[RPBE//r2SCAN+rVV10] bare monoclinic ZrO2(-111), reaction Zr* + 2 Al(C2H5)3(g) → [2 Al in Zr's place, with 2 C2H5 adsorbed]* + Zr(C2H5)4(g) at a top Zr atom (originally bonded to 6 O), 1.33 nm² cell (remark: not checked against measurements; a state may be metastable): conversion-step reaction energy (negative = exothermic) = 0.91 eV
[r2SCAN on HSE06 geometries] carbon (C) (space group Fd-3m), substitutional Tc dopant (Tc_C), charge +1, spin 1, about Td symmetry, nucleus: C with 4 C at 1.54 Å, 3.57 Å from the atom with the most spin, mean of 6 alike (remark: in a test radical the isotropic part was over 25% off the all-electron value): isotropic ¹³C hyperfine coupling constant = 0.15 MHz, b(¹³C) (where A∥ = a + 2b) = 0.45 MHz
[r2SCAN+rVV10] substrate-free alpha-Ga2O3 film (R-3c corundum) with (11-20) orientation and 10 layers of cations, indexed on a 5.0 × 5.0 × 13.4 Å cell, bare (remark: not checked against measurements): ⟨d_M–O⟩ for surface μ_2-O = 1.81 Å, average Bader charge of 2-fold coordinated surface O = -1.23 e, ⟨d_M–O⟩ for surface μ_3-O = 1.97 Å, average Bader charge of 3-fold coordinated surface O = -1.26 e, ⟨d_M–O⟩ for surface μ_4-O = 2.05 Å, average Bader charge of 4-fold coordinated surface O = -1.30 e
[HISS] an O vacancy with 2 Al in place of 2 Hf beside it near the interface of monoclinic HfO2(001) on amorphous SiO2, 0.7 Å into the monoclinic HfO2 from interface 1 (remark: one site in one model; a metastable level in HSE06; involves a charge at which the stack's own anions bond to each other; the same calculation in HSE06 missed its lab check): (+2/+1) charge transition level above the VBM of monoclinic HfO2 = 1.93 eV
[ωB97M-V/SMD//B3LYP-D4] third transition state in the aqueous cleavage of the Si-O bond of SiF3-OSn(OH)3 (a cluster model of a silicate of Sn) by F⁻, 3 further explicit waters, etchant at 1 mol/L, associative path; at this point: Si-O forms: Wiberg index of the scissile Si–O bond to the leaving group = 0.61, intrinsic atomic orbital (IAO) charge on the Si center = 2.05 e, IAO atomic charge on the departing O atom = -0.84 e, Wiberg bond index (WBI) for the incipient Si–O bond = 0.06
[r2SCAN+rVV10] otherwise H-passivated (110) surface of Si, band of the Si-H stretch of SiH bonded to Ge and two Si (one mode per cell) beside the reacting site before the step SiH2Cl2(g) → SiHCl2* + H* (at two bonded surface atoms (bare Ge and bare Ge)), 1.3 nm² cell: ω_harm = 2129 1/cm, anharmonic frequency (Morse estimate) = 2049 1/cm, harmonic band position after H → D exchange = 1531 1/cm
[TASK] a C vacancy near the interface of nitrided SiO2 on the polar faces of 4H-SiC, 6.4 Å into the 4H-SiC from interface 1, the Si face, (0001), of 4H-SiC against nitrided SiO2, at a site bonded to 4 Si (remark: one site in one model; shallow levels aren't counted): equilibrium defect charge at E_F − E_V = 0, referenced to the 4H-SiC valence band = 2 e, stable charge state at the CBM of 4H-SiC = -2 e
[transition-state theory on HSE06-D3(BJ)//r2SCAN+rVV10] InAs (001) (beta2(2x4) reconstruction, otherwise clean), reaction PH3(g) + Cl* → PH2* + HCl(g) (exchange with a surface group; the molecule's H atom bonds to the surface group's Cl atom, and the rest of the molecule stays on the surface) at a surface In atom at the trench's edge, a neighbouring As bears H, 2.96 nm² cell (remark: not checked against measurements; the products lie above the transition state; the saddle may be that of another motion): log rate (base 10, s⁻¹ per free site) with the gas at 1 Torr as the initial state, at 400 °C = -0.1, log rate (base 10, s⁻¹ per free site) with the gas at 1 Torr as the initial state, at 550 °C = 0.5, log rate (base 10, s⁻¹ per free site) with the gas at 1 Torr as the initial state, at 700 °C = 1.0, log10 of the rate coefficient in s⁻¹ for crossing the barrier out of the adsorbed state at 400 °C = 3.5, log10 of the rate coefficient in s⁻¹ for crossing the barrier out of the adsorbed state at 550 °C = 5.2, log10 of the rate coefficient in s⁻¹ for crossing the barrier out of the adsorbed state at 700 °C = 6.4
[rev-vdW-DF2] step H2* + Cl* → HCl* + H* on Mo(321) with a preadsorbed Cl coverage of 7.2 nm⁻², 1.11 nm² cell (remark: this method missed its lab check on clean surfaces' barriers; the barrier may be too high, as the path starts above the reactants' lowest state): activation barrier from reactants adsorbed at infinite separation = 1.64 eV, activation barrier for the back reaction starting from separately adsorbed products = 0.56 eV
[optB88-vdW//rev-vdW-DF2] the reaction CoCp(CO)2* → Co(CO)2* + (Cp)* on Co/Si-terminated CoSi(100) precovered with 2.6 N(CH3)2 per nm², 1.56 nm² cell (remark: the same calculation in rev-vdW-DF2 missed its lab check on clean surfaces' barriers; no saddle, and the path may rise further): barrier along the proposed path, relative to the gas-phase reactant = -1.90 eV
[DFT (r2SCAN)] Si3Ge (space group P-4m2) in which Ga replaces 0.521% of the Si atoms (1.9×10²⁰ cm⁻³), ordered alloy, periodic array of neutral dopants, site beside 2 Si and 2 Ge, at the undoped r2SCAN lattice, a competing form, moved to the site beside 4 Si, site symmetry -42m (remark: not checked against measurements): relative energy versus the ground-state form with site point symmetry mm2 = 0.12 eV, average bond length around Ga = 2.384 Å, displacement of the Ga atom from its ideal lattice site = 0.00 Å
[LDA on r2SCAN+rVV10 geometries] a free-standing (0001) film of 7 cation layers cut from α (corundum, R-3c) Al2O3, indexed on a 4.8 × 4.8 × 13.0 Å cell, 2×2 cell, bare, doped with 1 Ga for Al per 78 Å² cell, dopants in the middle layers (remark: not checked against measurements): solution energy (taking up β-Ga2O3 and giving off corundum) = 0.081 eV per Ga, magnitude of the dopant-induced change in the vacuum potential step across the slab = 0.08 eV
[hybrid DFT (HSE06)] monoclinic HfO2 (space group P21/c), S on O's site next to interstitial Cu, charge 0, spin 1/2, on the O site with 3 Hf at a mean 2.08 Å, about C1 symmetry, nucleus: Cu with 2 O at 1.98 to 2.31 Å, 1 S at 2.20 Å and 4 Hf at 2.65 to 2.84 Å, part of the defect and with the most spin (remark: transition-metal guests' couplings missed their lab check; this charge is never the stable one): principal value of A(⁶³Cu) closest to zero = 2036 MHz, principal copper-63 hyperfine component of intermediate magnitude = 2062 MHz, principal copper-63 hyperfine component of greatest magnitude = 2181 MHz, ⁶³Cu Fermi contact term due to core polarisation = 11.0 MHz
[r2SCAN+rVV10] β-Si3N4(0001) with 6.0 NH2 and 6.0 NH per nm², etch step (*N)ZrF3 + HF(g) + H2O(g) → *NH + H2O(g) + ZrF4(g) (HF breaking the last Zr-N back bond, with H2O as the proton's relay; once the site has reacted with 2 HF; Zr in place of the reacting Si atom; the site also has a dative bond to *NH2), 1.50 nm² cell: computed energy gap E_g of the thin slab with its surface states prior to the reaction = 3.88 eV, computed band gap E_g of the thin slab after reaction (surface states included, any gas-phase product removed) = 3.72 eV
[HISS] α-alumina, Ta atom occupying an Al lattice site (Ta_Al), net spin 0 μB at charge +2 and 1 μB at charge +1 (remark: this method missed its lab check): transition level ε(+2/+1) measured from the VBM = 4.92 eV, transition level ε(+2/+1) measured down from the CBM = 4.52 eV
[HSE06 on r2SCAN geometries] Ga-Zn-O in the amorphous phase (Ga:Zn at. ratio 2:1), O atom (bonded to 3 Ga; 3.03 Å from the defect) at interstitial H (charge +1; as a hydroxyl; nearest metals Ga at 2.3 Å, Zn at 2.5 Å, Zn at 2.5 Å, Ga at 2.9 Å and Ga at 3.1 Å) (remark: such values missed their lab check; a learned potential made the glass): ¹⁷O quadrupolar coupling constant C_Q = 5.42 MHz
[hybrid DFT (HSE06)] As dangling bond (backed by two Ga and one As) with Se in place of the As near the interface of Al2O3 on As-terminated GaAs(001), 1.2 Å into the GaAs from interface 2, the lower As-terminated (001) face of GaAs against Al2O3 (remark: one site in one model; not checked against measurements): passivation reaction energy (negative if exothermic) exchanging atoms with trigonal Se and grey As (Fermi level at mid-gap of GaAs) = -0.32 eV
[r2SCAN molecular dynamics] silica (SiO2), Si PKA, α-quartz structure, bonded to 4 O, 180-atom cell at 0 K, kicked along [0.27 -1 0.73 -0.64], 49° from pointing at a bonded neighbour, on a line that passes 1.2 Å from the O atom 3.3 Å ahead, one trajectory after a recoil of 35.7 eV: displacement of the primary knock-on atom from its lattice site at 414.07 fs = 1.48 Å
[rev-vdW-DF2] atomic B on the ferromagnetic Ni(111) surface, 2.1 B atoms/nm², most stable site: largest atomic displacement in the host lattice = 0.07 Å, host strain energy E_strain = 0.08 eV
[r2SCAN with semicore states] amorphous oxide with a metal composition of In:Ga:Zn = 1:4:1, O atom (bonded to 3 Ga at 1.86 to 1.92 Å), defect-free, quenched sample 3 (remark: such values missed their lab check; a learned potential made the glass): ¹⁷O quadrupolar coupling constant C_Q = 5.94 MHz
[rev-vdW-DF2] N2H4* on Ir(100) (remark: this method missed its lab check): E_ad (negative = bound) = -1.96 eV, E_form using NH3 gas and H2 gas as references = -0.07 eV
[LAK on r2SCAN geometries] a-InGaZnO4 at a low density of 5.24 g/cm³, O atom (bonded to 2 In and 1 Zn; 3.72 Å from the defect) at interstitial H (charge +1; as a hydroxyl; nearest metals Zn at 2.5 Å, Zn at 2.6 Å, Ga at 3.3 Å, Zn at 3.4 Å and In at 3.4 Å) (remark: such values missed their lab check; a learned potential made the glass; includes a lasting rearrangement of the glass; the sign means little, as η is near 1): ¹⁷O quadrupolar coupling constant C_Q = 4.75 MHz
[TASK] V_Si near the Al2O3/Si(001) interface, 3.0 Å into the Si from interface 2, the lower (001) face of Si against Al2O3, at a site bonded to 4 Si (remark: one site in one model; includes a wider rearrangement of the stack; not converged with the cell's size; the same calculation in HSE06 missed its lab check): defect effective U parameter centered on charge state -2 = 0.62 eV
[r2SCAN+rVV10 on rev-vdW-DF2 geometries] clean Ag(111), ordered monolayer of the carboxylic acid C12H25NO2 (R-COOH → RCOO* + ½ H2, R = 11-aminoundecyl) (remark: this kind of calculation missed its lab check): optimal packing density among 3.97, 4.63 and 5.56 (lowest energy per molecule) = 5.56 molecules/nm²